Computed values

RuOCl₂ [Immm, orthorhombic], element: O, hole: whole / r2SCAN, with a whole hole / position of the first maximum in the first derivative of the full-core-hole O K-edge XAS spectrum 529.3 eV / energy of the first absorption maximum at the oxygen K edge in the full-core-hole (FCH) approximation 529.7 eV / X-ray absorption cross section at the first maximum of the oxygen K edge in the full-core-hole approximation 1.511 Mb / position of the oxygen K-edge absorption maximum in the full core-hole (FCH) approximation 529.7 eV